Simulation summary

We ran r2SCAN+rVV10 on LiBiSe₂ (R3̄m) and found that its density ρ is 6.51 g cm⁻³, its decomposition energy (negative if stable) is -21 meV per atom and its cohesion energy is 3.22 eV per atom.
When NaPd₇ (P6₃/mmc) is calculated with r2SCAN, the density ρ is 10.50 g cm⁻³, the decomposition energy (negative if stable) is 27 meV per atom, the cohesion energy is 3.76 eV per atom and the total DOS at the Fermi energy is 1.13 per eV per atom.
We ran r2SCAN on Ti₅Fe₄Hg₂ (I4/mmm) and found that its density ρ is 8.58 g cm⁻³, its cohesion energy is 4.06 eV per atom and its total DOS at the Fermi energy is 0.73 per eV per atom.
When Sb2Te3 (P-3c1) is calculated with r2SCAN+rVV10, the density ρ is 6.08 g cm⁻³, the decomposition energy (negative if stable) is 9 meV per atom and the cohesion energy is 2.74 eV per atom. Measurements on Sb2Te3 (R-3m) find a density of 6.4918 g/cm³ (powder, X-ray density, XRD Rietveld refinement) and a cohesive energy of 2.53 eV per atom (heats of formation).